Simulation summary

HSE06 run on CuIr2O6 (P42/mnm) finished: largest sphere-integrated Cu moment magnitude = 0.83 μB, largest sphere-integrated Ir moment magnitude = 0.72 μB, largest sphere-integrated O moment magnitude = 0.26 μB
HSE06 run on Cu3TiS4 (I-42m) finished: largest sphere-integrated Cu moment magnitude = 0.23 μB
HSE06 run on kalsilite-type KFeSiO4 finished: largest sphere-integrated Fe moment magnitude = 3.84 μB, largest sphere-integrated O moment magnitude = 0.13 μB
HSE06 run on BaSc(PO4)2 (P-3m1) finished: largest sphere-integrated O moment magnitude = 0.19 μB
HSE06 run on FePoBr6 (P-1) finished: largest sphere-integrated Fe moment magnitude = 3.65 μB
HSE06 run on CoGa2F9 (C2/m) finished: largest sphere-integrated Co moment magnitude = 3.22 μB, largest sphere-integrated F moment magnitude = 0.12 μB
HSE06 run on Mg2VO2(BO3) (Pbam) finished: largest sphere-integrated V moment magnitude = 1.53 μB
HSE06 run on Y2NiGeO6 (P21/c) finished: largest sphere-integrated Ni moment magnitude = 1.71 μB
HSE06 run on SrMnSi4O10 (P4/ncc) finished: largest sphere-integrated Mn moment magnitude = 4.13 μB
HSE06 run on Ce5Y3N8 (R-3m) finished: largest sphere-integrated Ce moment magnitude = 0.89 μB
HSE06 run on NiAuSe2 (P6_3/mmc) finished: largest sphere-integrated Ni moment magnitude = 1.14 μB
HSE06 run on MgSbF6 (R-3) finished: largest sphere-integrated Sb moment magnitude = 0.18 μB
HSE06 run on Rb3Zn2VF9 (P-3m1) finished: largest sphere-integrated V moment magnitude = 2.30 μB
HSE06 run on CsNiP3O9 (R3) finished: largest sphere-integrated Ni moment magnitude = 1.76 μB
HSE06 run on GaVBr4 (C2/m) finished: largest sphere-integrated V moment magnitude = 2.54 μB, largest sphere-integrated Ga moment magnitude = 0.28 μB
HSE06 run on Na2Mn2(C2O4)(SO3)2·2H2O (C2/c) finished: largest sphere-integrated Mn moment magnitude = 4.26 μB
HSE06 run on CuIrO4 (I4_1md) finished: largest sphere-integrated Cu moment magnitude = 1.03 μB, largest sphere-integrated Ir moment magnitude = 0.72 μB, largest sphere-integrated O moment magnitude = 0.19 μB
HSE06 run on BaCaCuO3 (C2/m) finished: largest sphere-integrated Cu moment magnitude = 0.63 μB
HSE06 run on Na2Mn3Cl8 (C2/m) finished: largest sphere-integrated Mn moment magnitude = 4.51 μB
HSE06 run on Sr3Fe2O6 (R-3c) finished: largest sphere-integrated Fe moment magnitude = 4.02 μB, largest sphere-integrated O moment magnitude = 0.23 μB
HSE06 run on CaNiH4 (Cmcm) finished: largest sphere-integrated Ni moment magnitude = 1.06 μB
HSE06 run on Ca3AtO6 (R-3) finished: largest sphere-integrated O moment magnitude = 0.14 μB
HSE06 run on AgCuGaF6 (C2/c) finished: largest sphere-integrated Cu moment magnitude = 0.83 μB
HSE06 run on Ba4Sn3MoO12 (I4/mmm) finished: largest sphere-integrated Mo moment magnitude = 1.10 μB
HSE06 run on zinc iron oxide (ZnFe2O4) (R3m) finished: largest sphere-integrated Fe moment magnitude = 4.01 μB, largest sphere-integrated O moment magnitude = 0.33 μB; vs expt.: ZnFe2O4 (spinel, Fd-3m): ordered moment 4 μB (for Fe, extrapolated to 0 K)
HSE06 run on Ce2PrNd3N6 (C2/m) (remark: 4f moments left out) finished: largest sphere-integrated Ce moment magnitude = 0.72 μB
HSE06 run on BaMn2Ru4O11 (C2/c) finished: largest sphere-integrated Mn moment magnitude = 3.85 μB, largest sphere-integrated Ru moment magnitude = 1.10 μB, largest sphere-integrated O moment magnitude = 0.14 μB
HSE06 run on SrCoPuO5 (C2/c) finished: largest sphere-integrated Co moment magnitude = 2.44 μB, largest sphere-integrated Pu moment magnitude = 2.21 μB, largest sphere-integrated O moment magnitude = 0.10 μB
HSE06 run on Cr3B7O13Cl (F-43c) finished: largest sphere-integrated Cr moment magnitude = 3.17 μB
HSE06 run on Na3NiOs2O9 (P-3m1) finished: largest sphere-integrated Ni moment magnitude = 1.76 μB, largest sphere-integrated Os moment magnitude = 0.46 μB, largest sphere-integrated O moment magnitude = 0.18 μB
HSE06 run on PaOBr (C2/m) finished: largest sphere-integrated Pa moment magnitude = 0.79 μB
HSE06 run on BiMnFeAmO6 (P2_1) finished: largest sphere-integrated Am moment magnitude = 5.42 μB, largest sphere-integrated Fe moment magnitude = 3.35 μB, largest sphere-integrated Mn moment magnitude = 2.75 μB